Calculated properties

scheelite-type BaWO4 in I41/a | DFT-HSE06 | computed smallest direct gap 6.467 eV
monoclinic BaSiP2O8 in C2/m, no. 12 | BEEF-vdW | mean electron effective mass 0.51 electron masses